Calculated properties

Calculations on Ta2C (P6_3mc) with DFT-r2SCAN yield a ρ_calc of 14.95 g/cm^3, a decomposition energy (negative if stable) of 43 meV per atom, a cohesive energy of the solid of 8.50 eV per atom and a density of states at the Fermi level of 0.25 per eV per atom. As measured, Ta2C (hexagonal) has a cohesive energy of 8.58 eV per atom (atomization energy from thermochemical data at 298 K). As measured, Ta2C (phase not stated) has a density of 15.1 g/cm³ (298 K, specific gravity relative to water).

With DFT-HSE06, we obtain for ordered BeSe0.75S0.25 (Pmn2_1) a calculated minimum direct band gap of 4.37 eV, a ρ_calc of 3.88 g/cm^3 and a decomposition energy (negative if stable) of 14 meV per atom.

With r2SCAN+rVV10, we obtain for TlPa3O8 (P-3m1) a modulus of rigidity of 44 GPa and a Young's modulus (Y) of 114 GPa.

Calculations on Y4Al3Cr3F30 (R-3) with DFT-HSE06 yield a calculated energy band gap of 5.50 eV.

Calculations on a (132) slab of TiTa2Fe2CoAs3 (Imm2) (no spin) with DFT-r2SCAN (remark: may be polar) yield a surface formation energy of 2.35 J/m2.

Calculations on Dy3NpO8 (I4/mmm) with DFT-r2SCAN (remark: 4f moments left out) yield a magnetization M of 0.00 μB per atom.

With the study of a defect (r2SCAN+rVV10, against HSE06's band edges), we obtain for interstitial H in gamma-CsSnBr3 a defect formation energy E_f (E_F at midgap, most favorable chemical potentials) of 1.11 eV and a defect formation energy of interstitial hydrogen in the +1 charge state for E_F at the top of the valence band of 2.18 eV.

With r2SCANh, we obtain for TiSi2O6 (C2/c) a magnetization M of 0.00 μB per atom.

Calculations on Mn5GeSi2 (Cmcm) with DFT-r2SCAN yield a calculated energy band gap of 0.00 eV.

Calculations on VSe (P6_3/mmc) (no spin) with r2SCAN+rVV10 yield a ρ_calc of 7.00 g/cm^3, a cohesive energy of the solid of 4.42 eV per atom and a density of states at the Fermi level of 0.896 per eV per atom.

Calculations on Al2Si2Se7 (C2) with DFT-r2SCAN yield a clamped-ion permittivity ε_∞ computed with the r2SCAN functional of 5.63.

Calculations on TaW2Co2NiB3 (Amm2) with DFT-r2SCAN yield a ρ_calc of 13.41 g/cm^3, a decomposition energy (negative if stable) of 88 meV per atom, a cohesive energy of the solid of 6.67 eV per atom and a density of states at the Fermi level of 0.60 per eV per atom.

With RPBE, we obtain for a (111) slab of NiCoRh4O8 (F-43m) a RPBE-calculated hydrogen adsorption energy ΔE_H* of -0.58 eV, a DFT-RPBE OH adsorption energy of -0.35 eV and a RPBE adsorption energy of H relative to that of OH of -0.23 eV.

Calculations on a (103) slab of Sr4As2O (I4/mmm) with r2SCAN+rVV10 yield a surface formation energy of 0.86 J/m2.

With QSGW, we obtain for SrNiO2 (Pnma) a QSGW direct band gap of 4.88 eV.

With DFT-r2SCAN, we obtain for a (0001) slab of GaNb3O6 (P6_3/mcm) (remark: on (0001), nearest to Ga) an activation barrier E_a for dissociative adsorption of H2(g) calculated with the r2SCAN functional of 1.32 eV and an E_TS for H2 dissociation in r2SCAN of 1.32 eV.